Computed values

Formula	Symmetry	Case	Theory	ΔE_sub [eV]
chalcopyrite CuGaSe2	I-42d	Au substituting for Cu, 1 in 10	PET-MAD-S 1.6+D3(BJ) (machine-learned potential)	0.89
Ti5Si	Cmmm	Mo substituting for Ti (site 1 of 3), 1 in 30	DFT-r2SCAN	0.38